First-principles data

crystal	space group	system	method	HSE06 energy gap E$_g$ of the underlying band structure (overlap taken as negative) [eV]
monoclinic SeTe$_8$	C2	temperature: 300, bands: hse06, doping: 18	r2SCAN's bands fitted to HSE06's (without spin-orbit coupling)	0.93
triclinic Re$_5$TaTe$_8$	P1	temperature: 600, bands: hse06, doping: 19	r2SCAN's bands fitted to HSE06's (without spin-orbit coupling)	1.00